DFT results

Task: estimate the r²SCAN result for Ni substitutionals on Si sites at the (011) TB in C54 TiSi<sub>2</sub> (solute coverage 0.88 nm⁻², axes a < b < c).
Answer: minimum Ni-Si internuclear distance 2.24 angstrom, minimum Ni-Ti internuclear distance 2.53 angstrom, net Bader charge of the Ni solute atom -0.63 e and segregation-induced normal expansion of the grain boundary, relative to the undecorated boundary 0.00 angstrom

Task: estimate the r²SCAN result for substitutional Ni (Si site) at the (011) twin boundary of NiSi in the MnP structure (areal solute density 1.51 atoms/nm²) (remark: the solute's site lies off the boundary plane).
Answer: minimum Ni-Si internuclear distance 2.34 angstrom, minimum Ni-Ni distance 2.34 angstrom, net Bader charge of the Ni solute atom -0.15 e and segregation-induced normal expansion of the grain boundary, relative to the undecorated boundary -0.07 angstrom